DFT results

When LiPdAl2 (Fm-3m) is calculated with r2SCAN, the electrical resistivity of a square nanowire 8 nm wide at 300 K (r2SCAN, with any SOC correction) is 15.8 micro-ohm cm, the τ_Drude (300 K, r2SCAN, SOC-corrected where applicable) is 16.0 fs, the phonon-limited resistivity at 77 K from the Ziman formula (r2SCAN, including any spin-orbit correction) is 0.69 micro-ohm cm, the Drude plasma frequency calculated with r2SCAN is 7.27 eV, the temperature coefficient of the phonon-limited resistivity at 300 K (r2SCAN, with any spin-orbit correction) is 0.394 % per K and the r2SCAN electrical resistivity anisotropy ratio (max/min, including any SOC correction) is 1.00. When Ti2BN (Cmcm) is calculated with r2SCAN, the electrical resistivity of a square nanowire 8 nm wide at 300 K (r2SCAN, with any SOC correction) is 37.7 micro-ohm cm, the τ_Drude (300 K, r2SCAN, SOC-corrected where applicable) is 12.1 fs, the phonon-limited resistivity at 77 K from the Ziman formula (r2SCAN, including any spin-orbit correction) is 1.93 micro-ohm cm, the plasma frequency ω_p (r²SCAN, with any spin-orbit correction) is 3.77 eV, the temperature coefficient of the phonon-limited resistivity at 300 K (r2SCAN, with any spin-orbit correction) is 0.453 % per K and the r2SCAN electrical resistivity anisotropy ratio (max/min, including any SOC correction) is 1.38. We ran r2SCAN on A7 P (R-3m) and found that its electrical resistivity of a square nanowire 8 nm wide at 300 K (r2SCAN, with any SOC correction) is 82.6 micro-ohm cm, its τ_Drude (300 K, r2SCAN, SOC-corrected where applicable) is 12.6 fs, its phonon-limited resistivity at 77 K from the Ziman formula (r2SCAN, including any spin-orbit correction) is 4.68 micro-ohm cm, its plasma frequency ω_p (r²SCAN, with any spin-orbit correction) is 3.16 eV, its temperature coefficient of the phonon-limited resistivity at 300 K (r2SCAN, with any spin-orbit correction) is 0.391 % per K and its r2SCAN electrical resistivity anisotropy ratio (max/min, including any SOC correction) is 1.14. When 3R-CaSi2 (R-3m) is calculated with r2SCAN, the electrical resistivity of a square nanowire 8 nm wide at 300 K (r2SCAN, with any SOC correction) is 61.1 micro-ohm cm, the τ_Drude (300 K, r2SCAN, SOC-corrected where applicable) is 27.7 fs, the phonon-limited resistivity at 77 K from the Ziman formula (r2SCAN, including any spin-orbit correction) is 3.44 micro-ohm cm, the plasma frequency ω_p (r²SCAN, with any spin-orbit correction) is 2.08 eV, the temperature coefficient of the phonon-limited resistivity at 300 K (r2SCAN, with any spin-orbit correction) is 0.409 % per K and the maximum-to-minimum directional resistivity ratio is 1.49. We ran r2SCAN on LaPd5 (P6/mmm) and found that its electrical resistivity of a square nanowire 8 nm wide at 300 K (r2SCAN, with any SOC correction) is 50.4 micro-ohm cm, its τ_Drude (300 K, r2SCAN, SOC-corrected where applicable) is 6.3 fs, its phonon-limited resistivity at 77 K from the Ziman formula (r2SCAN, including any spin-orbit correction) is 10.45 micro-ohm cm, its plasma frequency ω_p (r²SCAN, with any spin-orbit correction) is 4.02 eV, its temperature coefficient of the phonon-limited resistivity at 300 K (r2SCAN, with any spin-orbit correction) is 0.342 % per K and its maximum-to-minimum directional resistivity ratio is 1.24. We ran r2SCAN on Nb3Mo2Ru (P-3m1) (spin-orbit: if heavy) and found that its electrical resistivity of a square nanowire 8 nm wide at 300 K (r2SCAN, with any SOC correction) is 19.7 micro-ohm cm. When Sc4GeSe3 (I4/mmm) is calculated with r2SCAN, the electrical resistivity of a square nanowire 8 nm wide at 300 K (r2SCAN, with any SOC correction) is 34.5 micro-ohm cm, the τ_Drude (300 K, r2SCAN, SOC-corrected where applicable) is 11.4 fs, the phonon-limited resistivity at 77 K from the Ziman formula (r2SCAN, including any spin-orbit correction) is 3.08 micro-ohm cm, the plasma frequency ω_p (r²SCAN, with any spin-orbit correction) is 4.22 eV, the temperature coefficient of the phonon-limited resistivity at 300 K (r2SCAN, with any spin-orbit correction) is 0.372 % per K and the maximum-to-minimum directional resistivity ratio is 1.33. When B2 RuAl (Pm-3m) is calculated with r2SCAN, the electrical resistivity of a square nanowire 8 nm wide at 300 K (r2SCAN, with any SOC correction) is 11.6 micro-ohm cm, the τ_Drude (300 K, r2SCAN, SOC-corrected where applicable) is 11.2 fs, the phonon-limited electrical resistivity at 77 K from the Ziman formula is 0.91 micro-ohm cm, the plasma frequency ω_p (r²SCAN, with any spin-orbit correction) is 8.02 eV, the temperature coefficient of the phonon-limited resistivity at 300 K (r2SCAN, with any spin-orbit correction) is 0.373 % per K and the r2SCAN electrical resistivity anisotropy ratio (max/min, including any SOC correction) is 1.00. When La2AlSi3 (Imm2) is calculated with r2SCAN, the electrical resistivity of a square nanowire 8 nm wide at 300 K (r2SCAN, with any SOC correction) is 29.4 micro-ohm cm, the τ_Drude (300 K, r2SCAN, SOC-corrected where applicable) is 14.2 fs, the phonon-limited resistivity at 77 K from the Ziman formula (r2SCAN, including any spin-orbit correction) is 2.90 micro-ohm cm, the plasma frequency ω_p (r²SCAN, with any spin-orbit correction) is 3.92 eV, the temperature coefficient of the phonon-limited resistivity at 300 K (r2SCAN, with any spin-orbit correction) is 0.384 % per K and the r2SCAN electrical resistivity anisotropy ratio (max/min, including any SOC correction) is 1.76. When Zr8N5 (P-4m2) is calculated with r2SCAN, the electrical resistivity of a square nanowire 8 nm wide at 300 K (r2SCAN, with any SOC correction) is 50.7 micro-ohm cm, the τ_Drude (300 K, r2SCAN, SOC-corrected where applicable) is 8.8 fs, the phonon-limited resistivity at 77 K from the Ziman formula (r2SCAN, including any spin-orbit correction) is 5.99 micro-ohm cm, the plasma frequency ω_p (r²SCAN, with any spin-orbit correction) is 3.16 eV, the temperature coefficient of the phonon-limited resistivity at 300 K (r2SCAN, with any spin-orbit correction) is 0.421 % per K and the r2SCAN electrical resistivity anisotropy ratio (max/min, including any SOC correction) is 1.91. When Mo2C (P-31m) is calculated with r2SCAN, the electrical resistivity of a square nanowire 8 nm wide at 300 K (r2SCAN, with any SOC correction) is 58.7 micro-ohm cm, the τ_Drude (300 K, r2SCAN, SOC-corrected where applicable) is 4.6 fs, the phonon-limited electrical resistivity at 77 K from the Ziman formula is 6.64 micro-ohm cm, the plasma frequency ω_p (r²SCAN, with any spin-orbit correction) is 4.70 eV, the temperature coefficient of the phonon-limited resistivity at 300 K (r2SCAN, with any spin-orbit correction) is 0.391 % per K and the r2SCAN electrical resistivity anisotropy ratio (max/min, including any SOC correction) is 1.03. We ran r2SCAN on TmZr5 (P-62m) and found that its electrical resistivity of a square nanowire 8 nm wide at 300 K (r2SCAN, with any SOC correction) is 68.5 micro-ohm cm, its τ_Drude (300 K, r2SCAN, SOC-corrected where applicable) is 10.1 fs, its phonon-limited resistivity at 77 K from the Ziman formula (r2SCAN, including any spin-orbit correction) is 8.85 micro-ohm cm, its plasma frequency ω_p (r²SCAN, with any spin-orbit correction) is 3.13 eV, its temperature coefficient of the phonon-limited resistivity at 300 K (r2SCAN, with any spin-orbit correction) is 0.353 % per K and its maximum-to-minimum directional resistivity ratio is 1.35.